Simulation summary

TeSe3 in Cmmm, #65; GGA-PBEsol (remark: doubtful); energy of mixing from Te and Se in the Cmmm structure: -8.657 meV/atom
TeSe in P4/mmm, #123; PET-OMat-S (machine-learned potential); energy of mixing from Te and Se in the Cmmm structure: -31.27 meV/atom
Te5Se3 in I4/mmm, #139; PET-OMAD-S (machine-learned potential) (remark: doubtful: the cell and its end members may not have kept one structure); energy of mixing from Te and Se in the Cmmm structure: -8.029 meV/atom